Calculated properties

crystal, symmetry, system, theory, remark, result
a-InGaZnO (In:Ga:Zn = 1:3:2), -, "Zn atom (bonded to 4 O; 3.53 Å from the defect) at interstitial H (charge -1; as H on metal; nearest metals Ga at 1.5 Å, Zn at 2.6 Å, Ga at 3.0 Å, Ga at 3.0 Å and Ga at 3.1 Å)", LAK on r²SCAN geometries, such values missed their lab check; a learned potential made the glass; usually not the lowest form at this charge, nuclear quadrupole coupling constant C_Q of ⁶⁷Zn 22.2 MHz
gas-phase insertion pathway from NbI5 + SiCl2 to Nb(SiCl2I)I4, -, -, ωB97X-D3(BJ), the bond is only partly broken in the product, Hirshfeld atomic charge q(Nb) in the product 0.38 e; Hirshfeld atomic charge q(Si) in the product 0.14 e
copper (Cu), Fm-3m, Y replacing Cu at the coherent twin interface with (111) twin plane, r2SCAN meta-GGA, this method missed its lab check, Δγ per 1% of sites (dilute random solution estimate) -1.4 mJ/m²
monoclinic zirconia, -, "missing oxygen atom (v_O), oxygen site having 4 zirconium neighbours, mean distance 2.21 Å, excess of spin-up over spin-down worth 0 μB at charge 0 and 1 μB at charge -1", r2SCAN meta-GGA, -, mass-weighted structural difference ΔQ = (Σ mi ΔR_i²)^½ between charge states 0 and -1 1.42 amu^½ Å; maximum displacement of any atom between the q = 0 and q = -1 geometries 0.09 Å
rhombohedral aluminum fluoride, -, "carbon in an interstitial position (C_i), atoms exchanged with reservoirs of the pure elements", rev-vdW-DF2 with HSE06 band edges, a lower state may be missing; not checked against measurements, "formation energy with the Fermi level at midgap 6.71 eV; energetically most favorable charge state, Fermi level halfway between VBM and CBM 0.00 e"
isolated system of one neutral fluorine atom and one neutral ruthenium atom, -, "lowest-energy electronic solution found, vs. two non-interacting atoms", scalar-relativistic PBE0, not checked against measurements, interaction energy ΔE_int at 1.1 Å 27.28 eV; interaction energy ΔE_int at 1.2 Å 14.66 eV; interaction energy ΔE_int at 1.3 Å 6.621 eV; interaction energy ΔE_int at 1.4 Å 1.738 eV; interaction energy ΔE_int at 1.5 Å -1.088 eV; interaction energy ΔE_int at 1.6 Å -2.622 eV
"TaF5 adsorbed on hydroxylated α-Al2O3(0001), with 15.3 bridging OH per nm²", -, "coverage 0.73 per nm², intact", r²SCAN+rVV10, a bond of the surface opens, "q_ads (Bader, net) -0.18 e; ΔE_vac on adsorption 1.13 eV"
(0001) face of beta-Si3N4 bearing 6.0 NH2 and 6.0 NH species per square nanometre, -, "Cl atom (bonded to Hf) of intact adsorbed HfCl4, adsorbate coverage of 0.67 per nm²", HSE06 ΔSCF on r²SCAN+rVV10 geometries, "its lab check passed, but had no case like this", "EB(Cl 2p3/2) (adsorbate-free surface E_vac = 0, calibrated to one experimental line) 202.95 eV"